Simulation summary

At the RPBE on rescaled r²SCAN geometries level, vacancy-trapped oxygen in V (Im-3m) (exposed to O2 gas at 1 bar, equilibrium vacancy population, compound formation suppressed) (remark: not checked against measurements; run without spin, though r2SCAN would give the crystal moments; beyond the dilute limit, so only a formal value) shows a log₁₀ solubility of O (O/host atomic ratio) at 100 °C of 21.6, a log₁₀ solubility of O (O/host atomic ratio) at 400 °C of 10.2 and a log₁₀ solubility of O (O/host atomic ratio) at 800 °C of 5.0.
According to RPBE on rescaled r²SCAN geometries, vacancy-trapped oxygen in Hf (P6_3/mmc) (exposed to O2 gas at 1 bar, equilibrium vacancy population, compound formation suppressed) (remark: not checked against measurements; a site further from the vacancy may bind it more; beyond the dilute limit, so only a formal value) has a log₁₀ solubility of O (O/host atomic ratio) at 100 °C of 34.7, a log₁₀ solubility of O (O/host atomic ratio) at 400 °C of 17.5 and a log₁₀ solubility of O (O/host atomic ratio) at 800 °C of 9.6.
At the r²SCAN on rescaled RPBE geometries level, O in an interstitial position (O(i)) in Co (P6_3/mmc) (ferromagnetic, p(O2) = 1 bar, assuming no compound formation) (remark: the same calculation in RPBE missed its lab check on heats of solution; this functional tends to overestimate metals' moments) shows a log₁₀ solubility of O (O/host atomic ratio) at 400 °C of -2.3 and a log₁₀ solubility of O (O/host atomic ratio) at 800 °C of -3.1.
At the r²SCAN+rVV10 on rescaled r²SCAN geometries level, interstitial O in Ni2Si (Pnma) (under 1 bar of O2, if no compound forms) (remark: not checked against measurements) shows a log₁₀ solubility of O (O/host atomic ratio) at 100 °C of -4.8, a log₁₀ solubility of O (O/host atomic ratio) at 400 °C of -4.8 and a log₁₀ solubility of O (O/host atomic ratio) at 800 °C of -4.7.
At the PBEsol on rescaled r²SCAN geometries level, interstitial O in Au (Fm-3m) (under 1 bar of O2, if no compound forms) (remark: the same calculation in r2SCAN missed its lab check on heats of solution) shows a log₁₀ solubility of O (O/host atomic ratio) at 100 °C of -22.4, a log₁₀ solubility of O (O/host atomic ratio) at 400 °C of -14.3 and a log₁₀ solubility of O (O/host atomic ratio) at 800 °C of -10.5.
At the r²SCAN+rVV10 on rescaled r²SCAN geometries level, interstitial O in RhSi (Pnma) (under 1 bar each of H2O and H2, if no compound forms) (remark: not checked against measurements) shows a log₁₀ solubility of O (O/host atomic ratio) at 100 °C of -36.1, a log₁₀ solubility of O (O/host atomic ratio) at 400 °C of -21.1 and a log₁₀ solubility of O (O/host atomic ratio) at 800 °C of -13.9.
According to PBEsol on rescaled r²SCAN geometries, O in an interstitial position (O(i)) in NiAl (Pm-3m) (at 1 bar O2, assuming no compound formation) (remark: not checked against measurements; beyond the dilute limit, so only a formal value) has a log₁₀ solubility of O (O/host atomic ratio) at 100 °C of 4.4, a log₁₀ solubility of O (O/host atomic ratio) at 400 °C of 0.9 and a log₁₀ solubility of O (O/host atomic ratio) at 800 °C of -0.5.
According to r²SCAN, O in an interstitial position (O(i)) in Ag (Fm-3m) (H2O and H2 partial pressures of 1 bar each, compound formation neglected) (remark: this method missed its lab check on heats of solution) has a log₁₀ solubility of O (O/host atomic ratio) at 100 °C of -33.8, a log₁₀ solubility of O (O/host atomic ratio) at 400 °C of -19.5 and a log₁₀ solubility of O (O/host atomic ratio) at 800 °C of -12.7.
According to RPBE on rescaled r²SCAN geometries, O in an interstitial position (O(i)) in TiAl (P4/mmm) (at 1 bar O2, assuming no compound formation) (remark: not checked against measurements; run without spin, though r2SCAN would give the crystal moments; beyond the dilute limit, so only a formal value) has a log₁₀ solubility of O (O/host atomic ratio) at 100 °C of 35.9, a log₁₀ solubility of O (O/host atomic ratio) at 400 °C of 17.8 and a log₁₀ solubility of O (O/host atomic ratio) at 800 °C of 9.5.
According to PBEsol on rescaled r²SCAN geometries, interstitial O in Ti2AlC (P63/mmc) (under 1 bar each of H2O and H2, if no compound forms) (remark: not checked against measurements; beyond the dilute limit, so only a formal value) has a log₁₀ solubility of O (O/host atomic ratio) at 100 °C of 16.9, a log₁₀ solubility of O (O/host atomic ratio) at 400 °C of 8.2 and a log₁₀ solubility of O (O/host atomic ratio) at 800 °C of 4.3.
According to r²SCAN+rVV10 on rescaled r²SCAN geometries, interstitial O in TaN (P-6m2) (under 1 bar each of H2O and H2, if no compound forms) (remark: not checked against measurements) has a log₁₀ solubility of O (O/host atomic ratio) at 100 °C of -35.0, a log₁₀ solubility of O (O/host atomic ratio) at 400 °C of -20.7 and a log₁₀ solubility of O (O/host atomic ratio) at 800 °C of -13.9.
At the RPBE on rescaled r²SCAN geometries level, O in an interstitial position (O(i)) in Pd2Si (P-62m) (at 1 bar O2, assuming no compound formation) (remark: not checked against measurements) shows a log₁₀ solubility of O (O/host atomic ratio) at 100 °C of -2.4, a log₁₀ solubility of O (O/host atomic ratio) at 400 °C of -3.1 and a log₁₀ solubility of O (O/host atomic ratio) at 800 °C of -3.3.
At the RPBE on rescaled r²SCAN geometries level, O in an interstitial position (O(i)) in IrAl (Pm-3m) (H2O and H2 partial pressures of 1 bar each, compound formation neglected) (remark: not checked against measurements; the real crystal is probably full of vacancies, unlike this ideal one) shows a log₁₀ solubility of O (O/host atomic ratio) at 100 °C of -47.2, a log₁₀ solubility of O (O/host atomic ratio) at 400 °C of -26.9 and a log₁₀ solubility of O (O/host atomic ratio) at 800 °C of -17.3.
According to PBEsol on rescaled r²SCAN geometries, O in an interstitial position (O(i)) in TiSi2 (Cmcm) (at 1 bar O2, assuming no compound formation) (remark: not checked against measurements; beyond the dilute limit, so only a formal value) has a log₁₀ solubility of O (O/host atomic ratio) at 100 °C of 3.8, a log₁₀ solubility of O (O/host atomic ratio) at 400 °C of -0.1 and a log₁₀ solubility of O (O/host atomic ratio) at 800 °C of -1.9.
At the r²SCAN+rVV10 on rescaled r²SCAN geometries level, O in an interstitial position (O(i)) in Ta2N (P-31m) (H2O and H2 partial pressures of 1 bar each, compound formation neglected) (remark: not checked against measurements) shows a log₁₀ solubility of O (O/host atomic ratio) at 100 °C of -7.7, a log₁₀ solubility of O (O/host atomic ratio) at 400 °C of -5.4 and a log₁₀ solubility of O (O/host atomic ratio) at 800 °C of -4.2.
At the r²SCAN level, O trapped at a vacancy in Ta (Im-3m) (vacancies in equilibrium, under 1 bar each of H2O and H2, if no compound forms) (remark: not checked against measurements) shows a log₁₀ solubility of O (O/host atomic ratio) at 100 °C of -5.8, a log₁₀ solubility of O (O/host atomic ratio) at 400 °C of -3.8 and a log₁₀ solubility of O (O/host atomic ratio) at 800 °C of -2.7.
At the r²SCAN level, vacancy-trapped oxygen in Os (P6_3/mmc) (equilibrated vacancies, P_H2O = P_H2 = 1 bar, provided no compound phase forms) (remark: not checked against measurements) shows a log₁₀ solubility of O (O/host atomic ratio) at 100 °C of -64.7, a log₁₀ solubility of O (O/host atomic ratio) at 400 °C of -36.8 and a log₁₀ solubility of O (O/host atomic ratio) at 800 °C of -23.6.
At the r²SCAN+rVV10 on rescaled r²SCAN geometries level, interstitial O in Nb (Im-3m) (under 1 bar each of H2O and H2, if no compound forms) (remark: the same calculation in r2SCAN missed its lab check on heats of solution; beyond the dilute limit, so only a formal value) shows a log₁₀ solubility of O (O/host atomic ratio) at 100 °C of 27.4, a log₁₀ solubility of O (O/host atomic ratio) at 400 °C of 14.5 and a log₁₀ solubility of O (O/host atomic ratio) at 800 °C of 8.7.
According to RPBE on rescaled r²SCAN geometries, vacancy-trapped oxygen in Cu (Fm-3m) (exposed to O2 gas at 1 bar, equilibrium vacancy population, compound formation suppressed) (remark: not checked against measurements) has a log₁₀ solubility of O (O/host atomic ratio) at 100 °C of -11.9, a log₁₀ solubility of O (O/host atomic ratio) at 400 °C of -8.1 and a log₁₀ solubility of O (O/host atomic ratio) at 800 °C of -6.2.
According to r²SCAN+rVV10 on rescaled r²SCAN geometries, O in an interstitial position (O(i)) in Pd (Fm-3m) (at 1 bar O2, assuming no compound formation) (remark: the same calculation in r2SCAN missed its lab check on heats of solution; run without spin, though r2SCAN would give the crystal moments) has a log₁₀ solubility of O (O/host atomic ratio) at 100 °C of -11.5, a log₁₀ solubility of O (O/host atomic ratio) at 400 °C of -8.4 and a log₁₀ solubility of O (O/host atomic ratio) at 800 °C of -6.9.
According to r²SCAN+rVV10 on rescaled r²SCAN geometries, interstitial O in TiAl3 (I4/mmm) (under 1 bar of O2, if no compound forms) (remark: not checked against measurements; beyond the dilute limit, so only a formal value) has a log₁₀ solubility of O (O/host atomic ratio) at 100 °C of 27.4, a log₁₀ solubility of O (O/host atomic ratio) at 400 °C of 13.3 and a log₁₀ solubility of O (O/host atomic ratio) at 800 °C of 6.9.
At the r²SCAN level, O in an interstitial position (O(i)) in Mo3Al (Pm-3n) (H2O and H2 partial pressures of 1 bar each, compound formation neglected) (remark: not checked against measurements) shows a log₁₀ solubility of O (O/host atomic ratio) at 100 °C of -32.3, a log₁₀ solubility of O (O/host atomic ratio) at 400 °C of -18.6 and a log₁₀ solubility of O (O/host atomic ratio) at 800 °C of -12.0.
According to r²SCAN, O in an interstitial position (O(i)) in AuAl2 (Fm-3m) (H2O and H2 partial pressures of 1 bar each, compound formation neglected) (remark: not checked against measurements) has a log₁₀ solubility of O (O/host atomic ratio) at 100 °C of -7.1, a log₁₀ solubility of O (O/host atomic ratio) at 400 °C of -4.3 and a log₁₀ solubility of O (O/host atomic ratio) at 800 °C of -2.9.
At the RPBE on rescaled r²SCAN geometries level, O trapped at a vacancy in Mo (Im-3m) (vacancies in equilibrium, under 1 bar of O2, if no compound forms) (remark: not checked against measurements) shows a log₁₀ solubility of O (O/host atomic ratio) at 100 °C of -10.6, a log₁₀ solubility of O (O/host atomic ratio) at 400 °C of -7.6 and a log₁₀ solubility of O (O/host atomic ratio) at 800 °C of -6.1.
According to r²SCAN+rVV10 on rescaled r²SCAN geometries, interstitial O in Rh (Fm-3m) (under 1 bar each of H2O and H2, if no compound forms) (remark: the same calculation in r2SCAN missed its lab check on heats of solution) has a log₁₀ solubility of O (O/host atomic ratio) at 100 °C of -47.4, a log₁₀ solubility of O (O/host atomic ratio) at 400 °C of -27.2 and a log₁₀ solubility of O (O/host atomic ratio) at 800 °C of -17.7.
At the RPBE on rescaled r²SCAN geometries level, O in an interstitial position (O(i)) in Mo3Si (Pm-3n) (at 1 bar O2, assuming no compound formation) (remark: not checked against measurements) shows a log₁₀ solubility of O (O/host atomic ratio) at 100 °C of -18.0, a log₁₀ solubility of O (O/host atomic ratio) at 400 °C of -11.9 and a log₁₀ solubility of O (O/host atomic ratio) at 800 °C of -9.1.
According to r²SCAN+rVV10 on rescaled r²SCAN geometries, O in an interstitial position (O(i)) in RuAl (Pm-3m) (H2O and H2 partial pressures of 1 bar each, compound formation neglected) (remark: not checked against measurements) has a log₁₀ solubility of O (O/host atomic ratio) at 100 °C of -18.5, a log₁₀ solubility of O (O/host atomic ratio) at 400 °C of -11.1 and a log₁₀ solubility of O (O/host atomic ratio) at 800 °C of -7.6.
According to r²SCAN+rVV10 on rescaled r²SCAN geometries, O in an interstitial position (O(i)) in Ti (P6_3/mmc) (H2O and H2 partial pressures of 1 bar each, compound formation neglected) (remark: the same calculation in r2SCAN missed its lab check on heats of solution; beyond the dilute limit, so only a formal value) has a log₁₀ solubility of O (O/host atomic ratio) at 100 °C of 50.3, a log₁₀ solubility of O (O/host atomic ratio) at 400 °C of 26.9 and a log₁₀ solubility of O (O/host atomic ratio) at 800 °C of 16.2.
According to r²SCAN, O in an interstitial position (O(i)) in TiB2 (P6/mmm) (H2O and H2 partial pressures of 1 bar each, compound formation neglected) (remark: not checked against measurements) has a log₁₀ solubility of O (O/host atomic ratio) at 100 °C of -66.8, a log₁₀ solubility of O (O/host atomic ratio) at 400 °C of -38.1 and a log₁₀ solubility of O (O/host atomic ratio) at 800 °C of -24.7.
According to RPBE on rescaled r²SCAN geometries, O in an interstitial position (O(i)) in NbAl3 (I4/mmm) (H2O and H2 partial pressures of 1 bar each, compound formation neglected) (remark: not checked against measurements) has a log₁₀ solubility of O (O/host atomic ratio) at 100 °C of -17.0, a log₁₀ solubility of O (O/host atomic ratio) at 400 °C of -10.3 and a log₁₀ solubility of O (O/host atomic ratio) at 800 °C of -7.0.
At the PBEsol on rescaled r²SCAN geometries level, O in an interstitial position (O(i)) in Ti5Si3 (P6_3/mcm) (H2O and H2 partial pressures of 1 bar each, compound formation neglected) (remark: not checked against measurements; beyond the dilute limit, so only a formal value) shows a log₁₀ solubility of O (O/host atomic ratio) at 100 °C of 41.1, a log₁₀ solubility of O (O/host atomic ratio) at 400 °C of 21.6 and a log₁₀ solubility of O (O/host atomic ratio) at 800 °C of 12.7.
At the r²SCAN level, O in an interstitial position (O(i)) in TiAlN2 (I4_1/amd) (O_N plus the kicked-out N atom, p_H2O = p_H2 = 1 bar, competing compounds not considered) (remark: not checked against measurements) shows a log₁₀ solubility of O (O/host atomic ratio) at 100 °C of -40.5, a log₁₀ solubility of O (O/host atomic ratio) at 400 °C of -23.4 and a log₁₀ solubility of O (O/host atomic ratio) at 800 °C of -15.3.